compound & space group & functional & εs \\
\hline
Hf3GeO8 & I-42m & HSE06 & 21.7 \\
ZnGa2SnP4 & #121 & r2SCAN & 12.1 \\
SrBiO3 & P21/c & r2SCAN & 30.8 \\
SrZn2O3 & #71 & r2SCAN & 21.4 \\